CH2C(CH)OH adsorbed on the Ru(0001) surface / r2SCAN+rVV10//rev-vdW-DF2 (remark: the same calculation in rev-vdW-DF2 missed its lab check) / formation energy relative to CH4(g), H2O(g) and H2(g) 2.61 eV